Calculated properties

Formula	Functional	Remark	Enthalpy change for the reaction at 298 K [kJ/mol]
gas-phase reaction Al(CH3)2Br → Al(CH3)Br + CH3	r2SCAN+rVV10//PBE0-D3(BJ)	not checked against measurements	317.9